{"formula": "La3Ru2Ge4", "sg": "C2/m, No. 12", "xc": "r²SCAN+rVV10", "D_calc [g/cm³]": 7.58, "energy above the convex hull of competing phases [meV/atom]": 46, "cohesive energy [eV/atom]": 5.49, "N(E_F) [per eV per atom]": 0.54}
{"formula": "Cu3BeS4", "sg": "I-42m, No. 121", "xc": "r²SCAN", "D_calc [g/cm³]": 4.12, "energy above the convex hull of competing phases [meV/atom]": 46, "cohesive energy [eV/atom]": 3.89, "N(E_F) [per eV per atom]": 0.53}
{"formula": "Th5C4F", "sg": "I4/m, No. 87", "case": "spin-restricted", "xc": "r²SCAN", "D_calc [g/cm³]": 10.64, "cohesive energy [eV/atom]": 7.01, "N(E_F) [per eV per atom]": 0.368}
{"formula": "MgTi2O2(PO4)2", "sg": "P21/c, No. 14", "xc": "r²SCAN", "D_calc [g/cm³]": 3.28, "energy above the convex hull of competing phases [meV/atom]": -13, "cohesive energy [eV/atom]": 6.00}
{"formula": "Fe4Rh3", "sg": "C2/m, No. 12", "xc": "r²SCAN", "D_calc [g/cm³]": 9.60, "energy above the convex hull of competing phases [meV/atom]": 103, "cohesive energy [eV/atom]": 5.12, "N(E_F) [per eV per atom]": 0.59}
{"formula": "tetradymite (Bi2Te2S)", "sg": "R-3m", "xc": "r²SCAN+rVV10", "D_calc [g/cm³]": 7.34, "energy above the convex hull of competing phases [meV/atom]": -8, "cohesive energy [eV/atom]": 2.98, "observed": "density 7.3 g/cm³ (tetradymite, natural mineral)"}
{"formula": "Ni4SiP", "sg": "Pnma, No. 62", "xc": "r²SCAN", "D_calc [g/cm³]": 7.44, "energy above the convex hull of competing phases [meV/atom]": 27, "cohesive energy [eV/atom]": 4.93, "N(E_F) [per eV per atom]": 0.34}
{"formula": "Ge4TeSe3", "sg": "Pmn21, No. 31", "xc": "r²SCAN+rVV10", "D_calc [g/cm³]": 5.62, "energy above the convex hull of competing phases [meV/atom]": 69, "cohesive energy [eV/atom]": 3.49}
{"formula": "Ruddlesden-Popper Ba2SnO4", "xc": "r²SCAN", "D_calc [g/cm³]": 6.54, "energy above the convex hull of competing phases [meV/atom]": -31, "observed": "Ba2SnO4 (I4/mmm): density 6.4 g/cm³ (nanostructure, experimental, nanocrystalline powder, hydrostatic in toluene)"}
{"formula": "Y4Mg3In", "sg": "R-3m, No. 166", "xc": "r²SCAN", "D_calc [g/cm³]": 4.14, "energy above the convex hull of competing phases [meV/atom]": -1, "cohesive energy [eV/atom]": 3.27, "N(E_F) [per eV per atom]": 0.92}
{"formula": "Nb3O", "sg": "R-3c, No. 167", "xc": "r²SCAN", "D_calc [g/cm³]": 8.22, "energy above the convex hull of competing phases [meV/atom]": 140, "cohesive energy [eV/atom]": 6.48, "N(E_F) [per eV per atom]": 0.62}
{"formula": "Cs8Au8RuI15Br8", "sg": "P1, No. 1", "xc": "r²SCAN+rVV10", "D_calc [g/cm³]": 5.74, "energy above the convex hull of competing phases [meV/atom]": 89, "cohesive energy [eV/atom]": 2.74, "N(E_F) [per eV per atom]": 0.13}
{"formula": "ScZrSe2", "sg": "R-3m, No. 166", "case": "spin-restricted", "xc": "r²SCAN", "D_calc [g/cm³]": 5.99, "cohesive energy [eV/atom]": 5.18, "N(E_F) [per eV per atom]": 0.632}
{"formula": "Ce2(CN2)3", "sg": "C2/m", "xc": "r²SCAN+rVV10", "D_calc [g/cm³]": 4.21, "energy above the convex hull of competing phases [meV/atom]": -82, "cohesive energy [eV/atom]": 6.41}
{"formula": "TmCuGa", "sg": "Pnma, No. 62", "xc": "r²SCAN", "D_calc [g/cm³]": 9.31, "energy above the convex hull of competing phases [meV/atom]": -42, "N(E_F) [per eV per atom]": 0.44}
{"formula": "cassiterite (SnO2)", "xc": "r²SCAN", "D_calc [g/cm³]": 6.89, "energy above the convex hull of competing phases [meV/atom]": -510, "cohesive energy [eV/atom]": 4.81, "observed": "density 6.95 g/cm³ (cassiterite, single crystal), cohesive energy 330 kcal/mol (atomization energy per formula unit)"}